Simulation summary

Within PBEsol on HSE06 geometries, C on O's site next to Nb on Zr's site in monoclinic ZrO2 (P21/c) (charge -2, spin 1/2, on the O site with 4 Zr at a mean 2.21 Å, about C1 symmetry, nucleus: Zr with 6 O at 2.08 to 2.30 Å and 1 C at 2.15 Å, 3.3 Å from the atom with the most spin) (remark: hardly checked against measurements for such a metal; the isotropic part is numerically unsure by about 3 MHz; the isotropic part lacks core polarization) is found to have a ⁹¹Zr isotropic hyperfine coupling constant of 0.90 MHz. Within HSE06, a W(Hf) center in ZrHfO₄ (Pc) (polar orthorhombic phase, Hf and Zr in alternate (001) planes, charge -2, spin 1, about C1 symmetry, nucleus: Zr with 7 O at 2.04 to 2.27 Å, 3.42 Å from the atom with the most spin) (remark: hardly checked against measurements for such a metal; this charge is never the stable one; the isotropic part is numerically unsure by about 3 MHz; the isotropic part lacks core polarization) is found to have a ⁹¹Zr isotropic hyperfine coupling constant of -8.07 MHz.